LiTl2LaBr6 [P21/c] was studied in r2SCAN+rVV10, where its enthalpy of formation equals -1.62 eV/atom.
BaPt2Ga2 [P21/c] was studied in DFT-r2SCAN, where its shear modulus equals 23.3 GPa, its Young's modulus E equals 63.6 GPa, its negative ratio of transverse to axial strain equals 0.37, its ρ equals 9.67 g/cm³, its bulk modulus B equals 76.0 GPa and its universal anisotropy index (5G_V/G_R + K_V/K_R − 6) equals 1.3.
Within DFT-r2SCAN, CaAg3Al5 [Cmcm] is found to have an electronic density of states at the Fermi level N(E_F) of 0.25 per eV per atom.
MgAl2Te4 [P-42m] was studied in DFT-HSE06, where its computed band-gap energy equals 2.34 eV.
Within DFT-r2SCAN, SrBiO2I [Cmcm] is found to have a n(I 5p) per atom summed over filled states of 5.6 and an occupied I 5p band center relative to the valence band maximum of -1.35 eV.
Within r2SCAN+U, CuNiF4 [Cmmm] is found to have an enthalpy of formation of -2.05 eV/atom.
Within DFT-r2SCAN, Fe6Si2B [P-62m] is found to have a shear modulus of 105 GPa, a Young's modulus E of 269 GPa, a negative ratio of transverse to axial strain of 0.28, a ρ of 6.94 g/cm³, a bulk modulus B of 206 GPa and a universal anisotropy index (5G_V/G_R + K_V/K_R − 6) of 0.34.
Within r2SCAN+U, Ag2CuF4 [I4/mmm] is found to have a n(Ag 4d) per atom summed over filled states of 10, an occupied Ag 4d band center relative to the valence band maximum of -1.02 eV, a n(Cu 3d) per atom summed over filled states of 9.1, an occupied Cu 3d band center relative to the valence band maximum of -3.49 eV, a n(F 2p) per atom summed over filled states of 5.7 and an occupied F 2p band center relative to the valence band maximum of -3.81 eV.